{"compound": "ZnGaInO₄", "space_group": "P2/m", "system": "Mn_Ga, ordered cation sublattice, most stable configuration taken separately for each charge state", "method": "DFT-HSE06", "remark": "not checked against measurements", "transition level ε(+1/0) measured from the VBM [eV]": 1.07, "pressure dependence of the (+1/0) level above EV, d(ET − EV)/dP [meV/GPa]": -1, "d[EC − ε(+1/0)]/dP [meV/GPa]": 24}
{"compound": "Pt adatom on free-standing monolayer black phosphorus", "method": "r²SCAN+rVV10 + SOC", "remark": "such values missed their lab check", "transition level ε(0/-1) measured from the VBM [eV]": 1.51, "transition level ε(0/-1) measured down from the CBM [eV]": -0.48, "vacuum-aligned ε(0/-1) [eV]": -3.69}
{"compound": "near-interface O vacancy with added NH, for a-HfO₂ on a-In₂O₃", "system": "d_int = 2.0 Å (in a-HfO₂, from interface #1)", "method": "DFT-r2SCAN", "remark": "one site in one model; a metastable level in HSE06; the passivant doesn't stay bonded at the defect; the same calculation in HSE06 missed its lab check", "ε(+1/0) − E_VBM, a-In₂O₃ [eV]": 0.60}
{"compound": "antipolar o-Hf₀.₅Zr₀.₅O₂ (Pbca) with 6.25% Y cation substitution compensated by 1.56% vacancies on the O sublattice", "system": "on a (001) polar-phase template at +2% epitaxial strain, in its own energetically favored orientation, one Hf₁₅Zr₁₅Y₂O₆₃ quasirandom configuration", "method": "r²SCAN+rVV10", "average AIM (Bader) charge of Y [e]": 2.24, "average AIM (Bader) charge of Hf [e]": 2.73, "average AIM (Bader) charge of Zr [e]": 2.69, "average AIM (Bader) charge of O [e]": -1.36}
{"compound": "pristine Ru(0001)", "system": "reaction Hf(NMe2)4 → Hf(NMe2)3* + NMe2* (Hf(NMe2)4 = tetrakis(dimethylamido)hafnium) at a full inhibitor layer of acetylacetone (enol) (bound by Hacac → C5H7O2* + ½ H2; 2.5 per nm²), A = 1.57 nm², P = 10 Pa", "method": "transition-state theory on r²SCAN+rVV10", "remark": "not checked against measurements; from a constrained structure, not a true saddle; other bonds change too; the inhibitors move aside, over an unknown barrier; with estimated vibrations", "log10(net TOF / s⁻¹) at 150 °C, without competing reactions": -13.2, "log10(net TOF / s⁻¹) at 250 °C, without competing reactions": -12.0, "log10(net TOF / s⁻¹) at 350 °C, without competing reactions": -11.1}
{"compound": "gaseous W(CO)2(N2)", "system": "name: dicarbonyl(dinitrogen)tungsten", "method": "r²SCAN-D4//ωB97X-D3(BJ)", "remark": "not checked against measurements", "ionisation energy (vertical) [eV]": 7.83, "adiabatic ionisation energy [eV]": 7.93, "VEA [eV]": 1.81, "EA_adiab [eV]": 1.89, "VDE (anion) [eV]": 1.92}
{"compound": "amorphous oxide with a metal composition of In:Ga:Zn = 4:1:1", "system": "Ga atom (bonded to 4 O; 3.93 Å from the defect) at an O vacancy (charge +2; the missing O was bonded to 2 In, 1 Ga and 1 Zn; nearest metals Ga at 2.3 Å, In at 2.3 Å, In at 2.5 Å, Zn at 2.7 Å and In at 3.6 Å)", "method": "LAK on r²SCAN geometries", "remark": "such values missed their lab check; a learned potential made the glass; includes a lasting rearrangement of the glass", "quadrupole interaction constant C_Q of the ⁷¹Ga nucleus [MHz]": 27.3}
{"compound": "W(110) with 0.9 O/nm² on the terrace", "system": "etch step *W + *O → WO(g) (the W is an adatom, and takes O from the terrace), simulation cell with a 1.13 nm² cross-section parallel to the surface", "method": "rev-vdW-DF2//r²SCAN+rVV10", "remark": "not checked against measurements; a higher saddle may lie on the way", "reaction barrier [eV]": 1.30, "ETS − E_products(ads) [eV]": 0.53}
{"compound": "N on O's site in amorphous In-Ga-Zn oxide (In:Ga:Zn = 1:3:2)", "system": "at an O site originally bonded to Ga at 1.84 Å, Zn at 1.89 Å, In at 2.16 Å", "method": "HSE06 (relaxed in HSE06)", "remark": "a learned potential made the glass; not checked against measurements, and a related check on crystals missed; one site in one model; may include the glass's own relaxation", "transition level ε(+1/0) measured down from the CBM [eV]": 1.46, "transition level ε(0/-1) measured down from the CBM [eV]": 0.78, "transition level ε(+1/-1) measured from the VBM [eV]": 1.71, "transition level ε(+1/0) measured from the VBM [eV]": 1.37, "transition level ε(0/-1) measured from the VBM [eV]": 2.05}
{"compound": "initially bare CoSi2(111), ending in a Si-Co-Si trilayer, after adsorbing 0.9 H per nm²", "system": "removal of one surface atom as Co(g), simulation cell with a 1.10 nm² cross-section parallel to the surface", "method": "RPBE//r²SCAN+rVV10", "remark": "not checked against measurements; an upper bound", "ΔE_removal at the most favorable site found, with any ligands drawn from the surface [eV]": 5.92}
{"compound": "GaN (wurtzite), Sb content 33.3% of cation sites", "system": "fully relaxed, single Ga₃₂Sb₁₆N₄₈ SQS", "method": "r²SCAN+rVV10", "crystal volume per cation-sublattice site [Å³]": 26.22, "ratio of the c to the a lattice parameter": 1.697, "mean u parameter": 0.3690}
{"compound": "monoclinic HfO₂", "space_group": "P2₁/c", "system": "Cuᵢ-C_O pair, charge state -1, 4-fold coordinated O site, C1 symmetry", "method": "DFT-r2SCAN", "C-Cu bond distance at the defect site [Å]": 1.910, "total magnetic moment (spin contribution) [μB]": 0}